Calculated properties

compound  system  functional  remark  result
GeS(001) [Pnma]/RuIn3(101) [P42/mnm] interface  -  r²SCAN+rVV10  -  work of separation 1.18 J/m²; shortest distance across 2.28 Å; interface dipole -0.07 eV
monolayer Bi2Se3 contacted by Nb(110)  -  r²SCAN+rVV10 with HSE06 band edges  the sheet didn't stay whole; this method failed a lab check: a barrier's change between two contacts, against spectra  hole barrier 1.556 eV
Tl(0001) on top of NiGe(111)  -  r²SCAN+rVV10  -  work of separation 1.17 J/m²; work of adhesion (at most twice the metal's surface energy) 0.94 J/m²; contact angle 0 degrees; spacing 1.94 Å
YAg(110) [Pm-3m]/PbS(110) [Fm-3m] interface  -  r²SCAN+rVV10  this method failed a lab check: work of separation  work of separation 1.73 J/m²
Bi0.5Y0.5LuO3/SrSn0.75Hf0.25O3 heterojunction, strained to Bi0.5Y0.5LuO3 (001)  -  a dielectric-dependent hybrid + SOC  -  hole barrier from the first layer into the second 1.477 eV; calculated first layer's gap 4.124 eV; calculated second layer's gap 5.061 eV
P(010) [Cmce]/MgTa2O6(101) [P42/mnm] interface  -  r²SCAN+rVV10  -  work of separation 0.29 J/m²; shortest distance across 2.83 Å; interface dipole -0.28 eV
Ti3Nb on amorphous HfSiO4  -  r2SCAN  a learned potential made the glass  work function of the parted electrode 3.544 eV; unrelaxed work of separation 3.098 J/m²
NbO/Si(111) interface  -  r²SCAN with HSE06 band edges  this method failed its lab check  electron barrier 0.27 eV; hole barrier 0.85 eV
GaN covered by amorphous Al0.9Sn0.1O1.55  -  r²SCAN with hybrid band edges  a learned potential made the glass  hole barrier 1.617 eV
P63/mmc Ti2AlC(0001) on I-42d CuGaSe2(110)  -  r²SCAN+rVV10 with HSE06 band edges  this method failed a lab check: a barrier's change between two metals on one substrate  electron barrier 0.02 eV; hole barrier 1.34 eV
R-3m NaRhO2(10-14) on I-42d AgInTe2(001)  -  r²SCAN+rVV10 with HSE06 band edges  -  valence offset (film less substrate) -1.08 eV; conduction offset (film less substrate) 1.37 eV
CoAl(110) on top of ZnO(11−20)  -  r²SCAN+rVV10  -  spacing 1.81 Å
Ni3Ge on Si(110)  -  r²SCAN with HSE06 band edges  -  electron barrier 0.59 eV; hole barrier 0.53 eV
In2Se3-oct on GaTe  -  r²SCAN+rVV10 with HSE06 band edges  this method failed a lab check: barrier for holes  hole barrier from the lower sheet into the upper 0.908 eV
Ga0.0625Al0.9375As/Ge0.875Si0.125 heterojunction, strained to GaAs (110)  -  HSE06 + SOC  -  hole barrier from the first layer into the second -1.131 eV; calculated first layer's gap 1.964 eV; calculated second layer's gap 0.764 eV
CuAl(11-2) [C2/m]/BN(110) [F-43m] interface  -  r²SCAN+rVV10  this method failed a lab check: work of separation  work of separation 1.32 J/m²
P42/mnm MgF2(100) on Fm-3m Xe(100)  -  r²SCAN+rVV10  -  work of separation 0.11 J/m²; shortest distance across 3.55 Å; interface dipole 0.09 eV
CuGaTe2(110) [I-42d]/InGaAs2(112) [P-4m2] [zincblende (110)] heterointerface, fit 2  -  HSE06  not checked against measurements  valence offset (film less substrate) 0.23 eV; conduction offset (film less substrate) 0.85 eV
Mg2Ge(111) [Fm-3m]/Cu2HgSiSe4(010) [Pmn21] interface  -  r²SCAN+rVV10  -  work of separation 0.67 J/m²; shortest distance across 2.25 Å; interface dipole -0.96 eV
Fe3Al2Si4(010) [Cmcm]/Sb2Te3(0001) [R-3m] interface  -  r²SCAN+rVV10  -  shortest distance across 2.41 Å; interface dipole -0.43 eV
Fe(110) on top of Y2SiO5(−111)  -  r²SCAN+rVV10  -  spacing 1.70 Å
crystalline Ru3Zr on amorphous ZrO2 with 2 O/nm² between them  -  r2SCAN  a learned potential made the glass  work function of the parted electrode 4.457 eV; unrelaxed work of separation 3.855 J/m²
CaF2(110) [Fm-3m]/BaSiO3(001) [P212121] heterointerface  -  r²SCAN+rVV10 with HSE06 band edges  -  valence offset (film less substrate) -2.71 eV; conduction offset (film less substrate) 0.32 eV
Cmc21 MoP2(021) on P42/m La2Pd2O5(111)  -  r²SCAN+rVV10  -  shortest distance across 1.62 Å; interface dipole 1.06 eV
TiAl(101) on top of NbB(111)  -  r²SCAN+rVV10  -  work of separation 3.93 J/m²; work of adhesion (at most twice the metal's surface energy) 3.93 J/m²; contact angle 23 degrees; spacing 1.86 Å
I-42d SiO2(001) on Fm-3m Ni(100)  -  r²SCAN+rVV10  this method missed its lab check  static permittivity of the film's bulk crystal along the normal 4.02; electronic permittivity of the film's bulk crystal along the normal 2.21
H as an interstitial at the interface of Al0.25Ga0.75N on GaN(0001)  2.85×10¹⁴ per cm²  HSE06  -  energy relative to the main interface site (as an interstitial, in the interior of GaN) 0.00 eV; energy relative to the main interface site (as an interstitial, in the interface) 0.00 eV; energy relative to the main interface site (as an interstitial, in the interior of Al0.25Ga0.75N) -0.02 eV
RuSb/Si(111) interface  -  r2SCAN  -  interface energy -0.07 J/m²
Y(0001) on top of TiB(101)  -  r²SCAN+rVV10  -  work of separation 3.34 J/m²; work of adhesion (at most twice the metal's surface energy) 2.42 J/m²; contact angle 0 degrees; spacing 1.62 Å
Bi2Se3(0001) [R-3m]/SiS2(100) [Ibam] interface  -  r²SCAN+rVV10  -  work of separation 0.14 J/m²; shortest distance across 3.57 Å; interface dipole 0.08 eV
LiBr(100) [Fm-3m]/BiOF(001) [P4/nmm] interface  -  r²SCAN+rVV10  -  work of separation 0.72 J/m²; shortest distance across 1.95 Å; interface dipole 1.04 eV
GeF2(011) [P212121]/InSb(110) [F-43m] heterointerface  -  r²SCAN+rVV10 with HSE06 band edges  -  valence offset (film less substrate) -2.78 eV; conduction offset (film less substrate) 2.28 eV